Task: estimate the hybrid DFT (HSE06) result for the point defect $\mathrm{Au_{Si}}$ in 4H-SiC [P6$_3$mc] (at the 2b position with 4 carbon neighbors averaging 1.89 Å away, atoms exchanged with the elements in their pure form) (remark: not checked against measurements).
Answer: midgap formation energy 6.83 eV, equilibrium charge state for a mid-gap Fermi level -1 e, formation energy at the VBM for charge state +2 6.34 eV, formation energy at the VBM for charge state +1 6.37 eV, formation energy at the VBM for charge state 0 6.87 eV and formation energy at the VBM for charge state -1 8.40 eV

Task: estimate the hybrid DFT (HSE06) result for an In atom occupying a Dy lattice site in cubic Dy2O3 [Ia-3, no. 206] (on the 8a site with 6 O neighbours at a mean 2.28 Å, with the pure elements as reservoirs) (remark: the guest's 4f shell is frozen; not checked against measurements).
Answer: midgap formation energy 5.15 eV, equilibrium charge state for a mid-gap Fermi level 0.00 e, formation energy at the VBM for charge state 0 5.15 eV and formation energy at the VBM for charge state -2 14.99 eV

Q: What does r2SCAN with HSE06 band edges give for H on N's site in α-Si3N4 [P31c] (on the 2a site with 3 Si neighbours at a mean 1.73 Å, with the pure elements as reservoirs) (remark: not checked against measurements)?
A: The midgap formation energy is 5.31 eV and the equilibrium charge state for a mid-gap Fermi level is 0.00 e.

Q: What does hybrid DFT (HSE06) give for Ru on In's site in zinc-blende InP [F-43m] (with the pure elements as reservoirs) (remark: a hybrid suits this metal reservoir poorly; not checked against measurements)?
A: The midgap formation energy is 1.54 eV, the equilibrium charge state for a mid-gap Fermi level is 1 e, the formation energy at the VBM for charge state +1 is 0.84 eV, the formation energy at the VBM for charge state 0 is 1.67 eV and the formation energy at the VBM for charge state -1 is 3.08 eV.

Q: What does r2SCAN+rVV10 with HSE06 band edges give for the point defect $\mathrm{Al_{Ge}}$ in Ge$_4$Se$_3$S [P-1] (ordered alloy, site 2i, nearest neighbors S ×1 and Se ×2, mean distance 2.53 Å, μ set to pure-element values) (remark: not checked against measurements)?
A: The midgap formation energy is -0.37 eV and the equilibrium charge state for a mid-gap Fermi level is 0.00 e.

Task: estimate the rev-vdW-DF2 with HSE06 band edges result for the point defect $\mathrm{Bi_{Ge}}$ in zinc blende GeSi (each chemical potential set to the energy per atom of the pure element) (remark: not checked against measurements).
Answer: midgap formation energy 1.64 eV and equilibrium charge state for a mid-gap Fermi level 1 e

Task: estimate the r2SCAN with HSE06 band edges result for the point defect $\mathrm{Cd_{Hf}}$ in monoclinic HfO$_2$ (each chemical potential set to the energy per atom of the pure element) (remark: not checked against measurements).
Answer: midgap formation energy 8.02 eV and equilibrium charge state for a mid-gap Fermi level -2 e

Task: estimate the hybrid DFT (HSE06) result for the point defect $\mathrm{Hf_{Al}}$ in AlN (each chemical potential set to the energy per atom of the pure element) (remark: a lower state may be missing; a hybrid suits this metal reservoir poorly; not checked against measurements).
Answer: midgap formation energy 0.67 eV, equilibrium charge state for a mid-gap Fermi level 1 e, formation energy at the VBM for charge state +1 -2.13 eV, formation energy at the VBM for charge state 0 2.81 eV and formation energy at the VBM for charge state -1 8.37 eV

Task: estimate the hybrid DFT (HSE06) result for the point defect $\mathrm{Si_{S}}$ in 2H-WS$_2$ [P6$_3$/mmc] (each chemical potential set to the energy per atom of the pure element) (remark: not checked against measurements).
Answer: midgap formation energy 3.27 eV, equilibrium charge state for a mid-gap Fermi level -1 e, formation energy at the VBM for charge state 0 3.77 eV, formation energy at the VBM for charge state -1 4.07 eV and formation energy at the VBM for charge state -2 5.32 eV

Task: estimate the r2SCAN with HSE06 band edges result for La on Hf's site in HfZrO4 [P-1] (an ordered alloy, with the pure elements as reservoirs) (remark: not checked against measurements).
Answer: midgap formation energy 2.40 eV and equilibrium charge state for a mid-gap Fermi level -1 e

Q: What does r2SCAN with HSE06 band edges give for the point defect $\mathrm{Hf_{In}}$ in InAl$_7$N$_8$ [Cm] (ordered compound, μ$_i$ set to the pure elements) (remark: not checked against measurements)?
A: The midgap formation energy is -3.57 eV and the equilibrium charge state for a mid-gap Fermi level is 1 e.

Task: estimate the rev-vdW-DF2 with HSE06 band edges result for the point defect $\mathrm{Ru_{i}}$ in tetragonal BaTiO$_3$ [P4mm] (each chemical potential set to the energy per atom of the pure element) (remark: the perfect host is probably unstable at 0 K; a lower state may be missing; not checked against measurements).
Answer: midgap formation energy 4.24 eV and equilibrium charge state for a mid-gap Fermi level 3 e

Task: estimate the hybrid DFT (HSE06) result for interstitial As in rutile TiO2 [P42/mnm] (with the pure elements as reservoirs) (remark: a lower state may be missing; an unsure finite-size correction; not checked against measurements).
Answer: midgap formation energy -2.06 eV, equilibrium charge state for a mid-gap Fermi level 5 e and formation energy at the VBM for charge state +5 -10.58 eV

Q: What does r2SCAN with HSE06 band edges give for the point defect $\mathrm{H_{i}}$ in orthorhombic SrBi$_2$Ta$_2$O$_9$ [Cmc2$_1$] (each chemical potential set to the energy per atom of the pure element) (remark: a lower state may be missing; not checked against measurements)?
A: The midgap formation energy is -0.93 eV and the equilibrium charge state for a mid-gap Fermi level is 1 e.

Task: estimate the r2SCAN with HSE06 band edges result for Pb on Zr's site in ZrO2 [Pca21] (with the pure elements as reservoirs) (remark: not checked against measurements).
Answer: midgap formation energy 8.65 eV and equilibrium charge state for a mid-gap Fermi level 0.00 e

Task: estimate the hybrid DFT (HSE06) result for the point defect $\mathrm{S_{Si}}$ in Si (each chemical potential set to the energy per atom of the pure element) (remark: not checked against measurements).
Answer: midgap formation energy 1.35 eV, equilibrium charge state for a mid-gap Fermi level 1 e, formation energy at the VBM for charge state +2 0.32 eV, formation energy at the VBM for charge state +1 0.78 eV and formation energy at the VBM for charge state 0 1.61 eV